Computed values

Q: What does DD-r²SCANH give for In2MgGeN4 in I-42m?
A: The calculated widest gap near the Fermi level is 2.335 eV and the calculated gap between filled and empty levels is 2.335 eV.